{"compound": "B4 ZnO", "system": "N_i, charge +2, spin 1/2, about Cs symmetry, nucleus: Zn with 3 O at 1.92 to 1.93 Å, 2.92 Å from the atom with the most spin, mean of 2 alike", "method": "HSE06 hybrid DFT", "remark": "this charge is never the stable one; the isotropic part lacks core polarization", "smallest-magnitude principal value of the ⁶⁷Zn hyperfine tensor [MHz]": 3.31, "intermediate-magnitude principal value of the ⁶⁷Zn hyperfine tensor [MHz]": 3.46, "principal component of A(⁶⁷Zn) with the largest absolute value [MHz]": 5.05}
{"compound": "InGaZnO4", "space_group": "P2/m", "system": "nearest-neighbor V_In–Al_Zn pair, Ga and Zn ordered in rows, charge -1, spin 1/2, on the In site with 6 O at a mean 2.19 Å, about Cs symmetry, nucleus: Zn with 5 O at 1.96 to 2.22 Å, 2.02 Å from the atom with the most spin", "method": "HSE06 hybrid DFT", "remark": "the isotropic part lacks core polarization", "smallest-magnitude principal value of the ⁶⁷Zn hyperfine tensor [MHz]": -13.3, "intermediate-magnitude principal value of the ⁶⁷Zn hyperfine tensor [MHz]": -18.8, "principal component of A(⁶⁷Zn) with the largest absolute value [MHz]": -19.1}